Computed values

Calculations on monoclinic Zn16Nb7SbN24 (space group Pm) with r2SCANh yield a computed band gap with SOC of 3.15 eV, a calculated density of 5.94 g/cm³ and a formation energy with respect to competing phases of 11 meV per atom.
With HSE06, as a correction to r2SCAN+rVV10, we obtain for the (001) surface of MgZrN2 (space group I41/amd) (atoms: as cut) an E_vac − E_VBM (HSE06) of 4.62 eV and an E_vac − E_C (HSE06) of 3.04 eV.
With DFT (r2SCAN), we obtain for cubic LiCo2Ge (space group Fm-3m) a calculated density of 7.61 g/cm³, a formation energy with respect to competing phases of 95 meV per atom, a cohesive energy E_c of 3.80 eV/atom and a DOS(E_F) of 0.33 per eV per atom.
With r2SCAN+rVV10, we obtain for trigonal BiGaTeO6 (space group P312) a net spin moment of 0.00 μ_B/atom.
Calculations on CaCuF5 (space group C2/c) with DFT (r2SCAN) yield a formation energy of -2.76 eV/atom.
With hybrid DFT (HSE06), we obtain for orthorhombic Ba2Sc2O5 (space group Pbam) an electron Fermi-surface complexity factor calculated with the HSE06 hybrid functional of 1, a m_e* (HSE06, lightest direction) of 0.71 m₀, a m_e* (HSE06, heaviest direction) of 1.98 m₀, a minimum vertical separation between the two lowest conduction bands near the CBM (HSE06) of 0.06 eV, an assured electron complexity factor (HSE06) of 1 and an assured electron density-of-states effective mass (HSE06) of 1.11 m₀.
With r2SCAN+rVV10, we obtain for the (111) facet of spinel MgSc2Te4 a surface energy σ of 0.64 J/m^2.
With r2SCAN+U, we obtain for rhombohedral MgTi3O6 (space group R-3) a compression modulus of 154 GPa.
With r2SCAN with the RPA's correction, we obtain for B2 YAu (space group Pm-3m) a RPA-corrected mean E_vac for a set of vacancies of 1.41 eV.
Calculations on CsCuZrSe3 (space group Cmcm) with DFT (r2SCAN) yield a calculated density of 5.36 g/cm³, a formation energy with respect to competing phases of -76 meV per atom and a cohesive energy E_c of 4.32 eV/atom.
Calculations on the (001) facet of orthorhombic TiSBr (space group Pmmn) with r2SCAN+rVV10 yield a surface energy σ of 0.15 J/m^2.
Calculations on the (100) facet of orthorhombic Ca3Ni4Ge4 (space group Immm) with DFT (r2SCAN) (remark: on the Ca side of (100), next to Ca and Ni) yield an activation barrier E_a for dissociative adsorption of H2(g) calculated with the r2SCAN functional of 0.08 eV and a r²SCAN co-adsorption energy of adjacent H2 fragments of -1.23 eV.
With r2SCAN+rVV10, we obtain for pyrochlore La2Ti2O7 (space group Fd-3m) a formation energy of -3.64 eV/atom.
Calculations on cubic Mg3CdS4 (space group P-43m) with r2SCAN+rVV10 yield a volume per atom of 23.1 A^3/atom.
With DFT (r2SCAN), we obtain for monoclinic Zn3SeS2 (space group Cc) a calculated density of 4.56 g/cm³, a formation energy with respect to competing phases of 6 meV per atom and a cohesive energy E_c of 3.07 eV/atom.
Calculations on the (10-2) surface of La2OS2 (space group P21/c) with DFT (r2SCAN) yield a surface energy σ of 0.73 J/m^2.